{"formula": "SrPd8Zn4", "sg": "I4/mmm, No. 139", "xc": "r2SCAN", "principal EFG component V_zz at the Sr site [×10²¹ V/m²]": -1.70, "(V_xx − V_yy)/V_zz at the Sr site": 0.00, "absolute value of eQV_zz/h at the strontium nucleus [MHz]": 12.6, "highest ν_NQR(Sr) [MHz]": 2.10, "principal EFG component V_zz at the Zn site [×10²¹ V/m²]": 3.84, "(V_xx − V_yy)/V_zz at the Zn site": 0.10}
{"formula": "SnNbS2", "sg": "P63/mmc", "xc": "r2SCAN", "principal EFG component V_zz at the S site [×10²¹ V/m²]": 1.80, "(V_xx − V_yy)/V_zz at the S site": 0.00, "absolute value of eQV_zz/h at the sulfur nucleus [MHz]": 3.03, "highest ν_NQR(S) [MHz]": 1.51}
{"formula": "MnCu3", "sg": "I4/mmm", "xc": "r2SCAN", "principal EFG component V_zz at the Mn site [×10²¹ V/m²]": 0.87, "(V_xx − V_yy)/V_zz at the Mn site": 0.00, "absolute value of eQV_zz/h at the manganese nucleus [MHz]": 6.95, "highest ν_NQR(Mn) [MHz]": 2.09}
{"formula": "Ti6NbMn2", "sg": "C2/m, No. 12", "xc": "r2SCAN", "principal EFG component V_zz at the Nb site [×10²¹ V/m²]": -5.69, "(V_xx − V_yy)/V_zz at the Nb site": 0.27, "absolute value of eQV_zz/h at the niobium nucleus [MHz]": 44.0, "highest ν_NQR(Nb) [MHz]": 7.29, "principal EFG component V_zz at the Mn site [×10²¹ V/m²]": 1.31, "(V_xx − V_yy)/V_zz at the Mn site": 0.88}
{"formula": "Pt3CrO8", "sg": "P6_3mc, No. 186", "xc": "r2SCAN", "principal EFG component V_zz at the Cr site [×10²¹ V/m²]": 4.56, "(V_xx − V_yy)/V_zz at the Cr site": 0.00, "absolute value of eQV_zz/h at the chromium nucleus [MHz]": 16.5, "highest ν_NQR(Cr) [MHz]": 8.27}
{"formula": "C6H3KN8O9", "sg": "P-1, No. 2", "xc": "r²SCAN+rVV10", "principal EFG component V_zz at the K site [×10²¹ V/m²]": 1.37, "(V_xx − V_yy)/V_zz at the K site": 0.98, "absolute value of eQV_zz/h at the potassium nucleus [MHz]": 2.00, "highest ν_NQR(K) [MHz]": 1.15}
{"formula": "Sr4Cu3Si", "sg": "Pmm2, No. 25", "xc": "r2SCAN", "principal EFG component V_zz at the Si site [×10²¹ V/m²]": 2.71, "(V_xx − V_yy)/V_zz at the Si site": 0.14}
{"formula": "Sr2Pt3AlGe4", "sg": "P-4m2", "xc": "r2SCAN", "principal EFG component V_zz at the Sr site [×10²¹ V/m²]": 2.60, "(V_xx − V_yy)/V_zz at the Sr site": 0.49, "absolute value of eQV_zz/h at the strontium nucleus [MHz]": 19.2, "highest ν_NQR(Sr) [MHz]": 3.13, "principal EFG component V_zz at the Al site [×10²¹ V/m²]": -1.64, "(V_xx − V_yy)/V_zz at the Al site": 0.00}
{"formula": "C13H11FO4", "sg": "P-1", "xc": "r²SCAN+rVV10", "principal EFG component V_zz at the F site [×10²¹ V/m²]": 27.1, "(V_xx − V_yy)/V_zz at the F site": 0.18}
{"formula": "barium zirconium sulfide (BaZrS3)", "sg": "Cc, No. 9", "xc": "r²SCAN+rVV10", "principal EFG component V_zz at the Ba site [×10²¹ V/m²]": 5.53, "(V_xx − V_yy)/V_zz at the Ba site": 0.64, "absolute value of eQV_zz/h at the barium nucleus [MHz]": 31.5, "highest ν_NQR(Ba) [MHz]": 16.8, "principal EFG component V_zz at the Zr site [×10²¹ V/m²]": -6.31, "(V_xx − V_yy)/V_zz at the Zr site": 0.46}
{"formula": "RbGaBr4", "sg": "Pnma", "xc": "r²SCAN+rVV10", "principal EFG component V_zz at the Rb site [×10²¹ V/m²]": -2.53, "(V_xx − V_yy)/V_zz at the Rb site": 0.55, "absolute value of eQV_zz/h at the rubidium nucleus [MHz]": 8.15, "highest ν_NQR(Rb) [MHz]": 4.28, "principal EFG component V_zz at the Ga site [×10²¹ V/m²]": -0.78, "(V_xx − V_yy)/V_zz at the Ga site": 0.78}
{"formula": "Y5Ga2Te", "sg": "I4/mcm, No. 140", "xc": "r2SCAN", "principal EFG component V_zz at the Ga site [×10²¹ V/m²]": 5.47, "(V_xx − V_yy)/V_zz at the Ga site": 0.55, "absolute value of eQV_zz/h at the gallium nucleus [MHz]": 22.6, "highest ν_NQR(Ga) [MHz]": 11.9, "principal EFG component V_zz at the Te site [×10²¹ V/m²]": 7.10, "(V_xx − V_yy)/V_zz at the Te site": 0.00}
{"formula": "Ba2SrPd", "sg": "Immm, No. 71", "xc": "r²SCAN+rVV10", "principal EFG component V_zz at the Ba site [×10²¹ V/m²]": 3.26, "(V_xx − V_yy)/V_zz at the Ba site": 0.86, "absolute value of eQV_zz/h at the barium nucleus [MHz]": 18.6, "highest ν_NQR(Ba) [MHz]": 10.4, "principal EFG component V_zz at the Sr site [×10²¹ V/m²]": -6.87, "(V_xx − V_yy)/V_zz at the Sr site": 0.08}
{"formula": "ScPdAg2", "sg": "Pmmn", "xc": "r2SCAN", "principal EFG component V_zz at the Sc site [×10²¹ V/m²]": -1.76, "(V_xx − V_yy)/V_zz at the Sc site": 0.79, "absolute value of eQV_zz/h at the scandium nucleus [MHz]": 9.39, "highest ν_NQR(Sc) [MHz]": 1.88, "principal EFG component V_zz at the Pd site [×10²¹ V/m²]": 14.6, "(V_xx − V_yy)/V_zz at the Pd site": 0.46}
{"formula": "K3CaMg2H9", "sg": "P-3m1", "xc": "r2SCAN", "principal EFG component V_zz at the Ca site [×10²¹ V/m²]": -0.42, "(V_xx − V_yy)/V_zz at the Ca site": 0.00, "absolute value of eQV_zz/h at the calcium nucleus [MHz]": 0.419, "highest ν_NQR(Ca) [MHz]": 0.090, "principal EFG component V_zz at the Mg site [×10²¹ V/m²]": 0.075, "(V_xx − V_yy)/V_zz at the Mg site": 0.00}
{"formula": "KCdMnCl6", "sg": "C2/c, No. 15", "xc": "r²SCAN+U+rVV10", "principal EFG component V_zz at the K site [×10²¹ V/m²]": -1.18, "(V_xx − V_yy)/V_zz at the K site": 0.37, "absolute value of eQV_zz/h at the potassium nucleus [MHz]": 1.72, "highest ν_NQR(K) [MHz]": 0.881, "principal EFG component V_zz at the Cd site [×10²¹ V/m²]": 6.36, "(V_xx − V_yy)/V_zz at the Cd site": 0.68}